Calculated properties

Formula & Space group & Method & r²SCAN bandgap excluding SOC [eV] \\
\hline
RbKCdO$_2$ & No. 107 & r²SCAN & 2.08 \\